Simulation summary

* TlVO(SO4)2 in #19, substitutional fluorine impurity at the oxygen site, 4a site at (0.21, 0.23, 0.62): hybrid DFT (HSE06) (remark: further charges may be stable) (0/+1) level relative to the valence band maximum 1.55 eV, (0/+1) level's depth below the conduction band minimum 1.17 eV
* sillimanite (Al2SiO5), substitutional magnesium impurity at the aluminum site, 4a position (0, 0, 0), optimal growth conditions for forming this defect: r²SCAN with HSE06 band edges (remark: further charges may be stable) ΔE_f(q = 0) with the Fermi energy at the VBM 1.45 eV, ΔE_f(q = -1) with the Fermi energy at the VBM 3.53 eV
* (01-11)-oriented Ca10(PO4)6Se surface in #147, terminated by a half layer of O over a half layer of Ca, a half layer of O and O, from the bulk band edges: hybrid DFT (HSE06) IP 5.40 eV
* (001)-oriented Li4Ca2MgSi2N6 surface in #12, terminated by Li2Si over N: DFT (r2SCAN) out-of-plane displacement of outer silicon atoms (positive away from the slab centre) -0.24 Å, out-of-plane displacement of outer lithium atoms (positive away from the slab centre) 0.14 Å
* (102)-oriented ZnBe3O4 surface in #121, terminated by O over ZnBe3O2: DFT (r2SCAN) depth of empty surface states below the conduction band minimum 0.80 eV, tensile surface stress τ averaged over in-plane directions -0.2 N/m
* (11-20)-oriented Cs3Y2Br9 surface in #167, terminated by 2 Br over 2 Cs, from the bulk band edges: hybrid DFT (HSE06) electron affinity χ 1.65 eV
* breithauptite (NiSb) in #194, (10-10) surface plane, terminated by Sb over 2 Ni: DFT (r2SCAN) tensile surface stress τ averaged over in-plane directions 0.6 N/m
* ordered Hf0.5Zr0.5O2 in #7, missing oxygen atom adjacent to a substitutional tantalum impurity at the hafnium site, alloy with ordered site occupancy: hybrid DFT (HSE06) (remark: some electrons of Ta_Hf–v_O(-5) may be the host's own; Ta_Hf–v_O(-5) may not be converged) (-5/-3) level relative to the valence band maximum 5.52 eV, (-5/-3) level's depth below the conduction band minimum 0.07 eV